Simulation summary

| crystal | symmetry | case | theory | remark | result |
|---|---|---|---|---|---|
| Re7B3 | P63mc | r²SCAN geometry | LAK | - | mean Fermi velocity 3.29 ×10⁵ m/s |
| W | Im-3m | W-site Ga at the energy barrier top for 1/2[11-1] shear on (112) | DFT (r2SCAN) | - | Bader charge of Ga (on the site nearest the fault plane) -0.17 e; distance from Ga to its nearest atom (on the site nearest the fault plane) 2.686 Å; Bader charge of Ga (far from the fault) -0.05 e; distance from Ga to its nearest atom (far from the fault) 2.766 Å; relaxation volume (far from the fault) -1.3 Å³ |
| Si-doped monoclinic ZrO2 (P21/c) with 6.25% of cation sites substituted | - | epitaxially strained to the (111) plane of the polar phase at +2% biaxial strain, in its own lowest-energy orientation, single Zr30Si2O64 SQS | DFT (PBEsol) | not checked against measurements | mean static permittivity (at fixed strain) 21.5; static permittivity normal to the film (at fixed strain, with its long axis at about 55° to the film's normal, its twofold axis at about 55° to the film's normal and the normal within its obtuse angle) 21.9; mean optical permittivity 5.36; lowest principal static permittivity (at fixed strain) 17.7; middle principal static permittivity (at fixed strain) 22.9; highest principal static permittivity (at fixed strain) 24.0 |
| gas-phase reaction Ru(cod)(CO)3 → Ru(cod)(CO)2 + CO | - | cod: 1,5-cyclooctadiene | a collision-limit estimate on CCSD(T)//PBE0-D3(BJ) with Lindemann falloff | not checked against measurements | log10 of an upper bound on the rate constant in s⁻¹ (300 °C, in 100 Pa of N2) 5.8 |
| ZB InP | - | S atom occupying a P lattice site (S_P), 1E20 defects/cc, defect charge +1, free-carrier scattering off | PBEsol (partly with r2SCAN force constants) + T-matrix and Boltzmann transport | the same calculation in r2SCAN missed its lab check on dopants that give free carriers; the defect's scattering is probably a little low | mean phonon-defect scattering rate from the force-constant change alone (0.5 THz) 0.0036 ns⁻¹; mean phonon-defect scattering rate from the force-constant change alone (1 THz) 0.15 ns⁻¹; mean phonon-defect scattering rate from the force-constant change alone (1.5 THz) 3.4 ns⁻¹; mean phonon-defect scattering rate from the force-constant change alone (2 THz) 12 ns⁻¹; mean phonon-defect scattering rate from the force-constant change alone (3 THz) 2.6 ns⁻¹ |
| gas-phase dissociative ionization e⁻ + Sn(vinyl) → Sn + C2H3⁺ + 2 e⁻ | - | - | PBE0-D3(BJ)//ωB97X-D3(BJ) | not checked against measurements; an atom's spin-orbit lowering may be too small | thermochemical threshold energy at 0 K 11.31 eV |
| m-HfO2 | - | P atom occupying an O lattice site (P_O), defect charge +1, O site with CN = 3, host d(O–Hf) = 2.04–2.14 Å | DFT (r2SCAN) | - | Bader charge of O (one atom 2.1 Å from the defect's centre) -1.37 e; Bader charge of Hf (mean over 2 atoms 2.3 Å from the defect's centre) 2.49 e; Bader charge of Hf (one atom 2.7 Å from the defect's centre) 2.61 e; Bader charge of O (one atom 2.7 Å from the defect's centre, the lower in value of 2 sorts there) -1.36 e; Bader charge of O (one atom 2.7 Å from the defect's centre, the higher in value of 2 sorts there) -1.29 e; Bader charge of O (one atom 2.8 Å from the defect's centre) -1.31 e |
| a-Si3N4 slab terminated by NH2 (4.3 nm⁻²) and NH (4.3 nm⁻²) | - | RuO4 adsorbed on a full inhibitor layer of acetic acid (bound by AcOH + NH2* → C2H3O2* + NH3; 4.3 per nm²), 1.16 nm² supercell | rev-vdW-DF2//r2SCAN+rVV10 | not checked against measurements; one patch of a glass that a learned potential made; the slab has a lower form | molecular adsorption energy (negative if bound) -0.54 eV |
| Ru (0001), bare | - | reaction MoO2Cl2 → MoOCl2* + O* at a full inhibitor layer of acetic acid (bound by AcOH → C2H3O2* + ½ H2; 7.6 per nm²), less one molecule per cell,, 1.57 nm² supercell | r2SCAN+rVV10 | an unconfirmed saddle | Bader charge of the reacting Mo atom at the transition state 2.25 e; Bader charge of the reacting O atom at the transition state -0.96 e |
| Ca-doped wurtzite ZnO with Ca on 25% of cation sites | - | (0001)-oriented film at -1% biaxial strain, single Zn36Ca12O48 special quasirandom structure | r2SCAN+rVV10 | not checked against measurements | longitudinal sound speed along c at open circuit 6.03 km/s |
| amorphous SiO2 with 4.1 Si-CH3 groups/nm² | - | C atom (in C5H2F6O2; bonded to 2 C and O) of reacted hexafluoroacetylacetone (enol) (turned into C6H5F6O2 (with CH3 from the slab, on Si)), adsorption density 0.69 nm⁻² | r2SCAN+rVV10 | one small patch, and a learned potential made the glass; other products may be lower | shortest bond length C-C 1.34 Å; longest bond length C-C 1.51 Å; bond length C-O 1.34 Å; height above the adsorbate-free surface's top heavy atom -1.0 Å |
| reactant complex of the gas-phase oxidative addition MoCp(CO)(NO) + CH3CH2I → Mo(C2H5)CpI(CO)(NO) | - | S = 0 | PBE0-D3(BJ)//ωB97X-D3(BJ) (ωB97X-V for some structures) | not checked against measurements | enthalpy at 298 K relative to the separated reactants -128.4 kJ/mol |
| TaH3(cyclo[CCHCHCHCH])Cp adsorbed on Si-terminated TaSi2(10-12) | - | - | rev-vdW-DF2 | this method missed its lab check | formation energy (against Ta(s), CH4(g) and H2(g)) 9.17 eV |
| bare (100)-oriented copper surface | - | ordered monolayer of the alkyne C14H26 (R-C≡CH → RCC* + ½ H2, R = dodecyl), 5.26 × 10¹⁴ molecules/cm², 2 per cell | rev-vdW-DF2 | - | number of gauche bonds in the tails 0 per cell; mean number of bonds to the surface 5.5 per molecule; mean bond length from the molecule's C to the surface's Cu 2.13 Å |
| reaction H2* + Cl* → HCl* + H* on Rh(111) precovered with 7.0 Cl per nm² | - | surface cell area 1.01 nm² | RPBE//rev-vdW-DF2 | - | activation barrier from the separately adsorbed reactants 0.94 eV; reverse activation barrier from the separately adsorbed products 1.38 eV |
| interstitial Pb atom in amorphous hydrogenated silicon carbonitride, a-SiCN:H, containing 39 at.% H | - | net charge 0, mean of per-cell minimum-energy sites | DFT (r2SCAN) | the glass is a bond-switching model | Bader charge of Pb 0.83 e; net spin moment 0 μB |
| nitrogen incorporated in place of oxygen in an amorphous oxide of In, Ga and Zn in the atomic ratio 1:2:1 | - | O site with d(O–Ga) = 1.88 Å, d(O–Zn) = 2.03, 2.12 Å and d(O–In) = 2.32 Å in the defect-free cell, εF at CBM, μ = ½E(N2) and ½E(O2) | DFT (r2SCAN) | a learned potential made the glass; not checked against measurements, and a related check on crystals missed; one site in one model | formation energy (charge +1) 5.87 eV; formation energy (charge -1) 3.43 eV |
| one Nb atom on free-standing monolayer 1H-MoS2 with a vacancy of one Mo and three of its S neighbours (cut from the upper face) | - | where it lands from above | r2SCAN+rVV10 | this method missed its lab check | height above the sheet's mid-plane 0.31 Å |
| Si2N2O | Cmc21 | Cu atom occupying a Si lattice site (Cu_Si), charge 0, spin 3/2, about C1 symmetry, nucleus: Si with 1 O at 1.62 Å and 3 N at 1.71 to 1.73 Å, 3.16 Å from the atom with the most spin | DD-PBE0 on HSE06 geometries | - | net spin on the atom (in its Voronoi cell) 0.001 electrons |
| amorphous In-Ga-Zn oxide (In:Ga:Zn = 1:1:2) | - | Zn atom (bonded to 4 O; 3.79 Å from the defect) at an O vacancy holding one H (charge +1; as H on metal; the missing O was bonded to 1 In, 1 Ga and 2 Zn; nearest metals Zn at 1.9 Å, Ga at 1.9 Å, In at 2.2 Å, Zn at 2.4 Å and In at 3.4 Å) | DFT (r2SCAN) | not checked against measurements; a learned potential made the glass; without the cell's charged background, about 0.2 eV higher per unit of positive charge; with the core hole its sign may differ | initial-state Zn 1s binding-energy shift (relative to its element's mean in the defect-free film) 0.29 eV; initial-state Zn 1s binding-energy shift (relative to the same atom without the defect) 0.06 eV |
| interstitial F in a stack of amorphous HfO2 between TiN(001) electrodes with 5.2 extra O per nm² | - | at a depth of 2.3 Å into the electrode from interface 1, 8.6×10¹³ cm⁻² | DFT (r2SCAN) | one site in one model; the defect moves or rebonds away from this site; only metastable here; includes a wider rearrangement of the stack; not checked against measurements | formation energy at the electrode's Fermi level (against F2 molecules) 1.16 eV |
| fcc Al Σ99 [1-10](771) symmetric tilt grain boundary | - | - | DFT (PBEsol) | not checked against measurements | work of separation 1.93 J/m² |
| fcc Rh(111) under a thin melt-quenched TiN layer | - | layer of 44 atoms per nm², mean of 2 samples, 100 Å² surface cell | DFT (r2SCAN) | not checked against measurements; a learned potential made the layer; so thin a layer can crystallize, which makes the result depend on the cell | fraction of reflected electrons that keep their in-plane wavevector 0.43; fraction of electrons reflected into another band 0.46 |
| cubic AlN (110) slab model (rock salt, Fm-3m, 10 cation layers, no substrate) | - | no adsorbates | LDA on r2SCAN+rVV10 geometries | not checked against measurements | surface energy (mean of both faces) 3.59 J/m²; energy relative to the bulk wurtzite (P63mc) phase 702.9 meV per cation; energy of the crystal that it was cut from relative to the bulk wurtzite (P63mc) phase 188.1 meV per cation; magnitude of the difference between its faces' vacuum levels 0.01 eV |